Simulation summary

| crystal | case | theory | remark | result |
|---|---|---|---|---|
| amorphous indium gallium zinc oxide with an atomic ratio of In:Ga:Zn = 2:1:1 | Ga atom (bonded to 4 O; 2.61 Å from the defect) at an O vacancy holding two H (charge 0; as two H on metals; the missing O was bonded to 2 Ga and 1 Zn; nearest metals Ga at 1.9 Å, Zn at 1.9 Å, Ga at 2.2 Å, Ga at 2.8 Å and In at 3.6 Å) | LAK on r2SCAN geometries | such values missed their lab check; a learned potential made the glass; includes a lasting rearrangement of the glass; the sign means little, as η is near 1 | quadrupole coupling C_Q of ⁷¹Ga 15.9 MHz |
| amorphous InGaZnO4 of low density (5.24 g/cm³) | Ga atom (bonded to 4 O at 1.82 to 1.91 Å), defect-free, quenched sample 2 | DFT (r2SCAN) | such values missed their lab check; a learned potential made the glass | quadrupole coupling C_Q of ⁷¹Ga 16.1 MHz; field-gradient asymmetry η 0.12 |